Simulation summary

crystal	system	theory	remark	shortest O–Al bond [Å]	largest bond length d(O–Al) [Å]	interatomic distance of the O-B bond (substrate to adsorbate) [Å]	H-bond distance as acceptor, measured to the H on the donor O [Å]
hydroxylated alpha-phase Al$_2$O$_3$ (0001) with 15.3 × 10¹⁴ bridging OH groups per cm²	surface O atom (bonded to 2 Al, and to B of the adsorbate; accepting an H bond from O; 0.1 Å above the adsorbate-free surface's top heavy atom) beside the adsorbed product of the step O-H* + B2H6 → O-B2H5* + H2, areal coverage of 0.73 per square nanometer	r2SCAN+rVV10	the product may have lower forms	1.84	2.02	1.35	2.25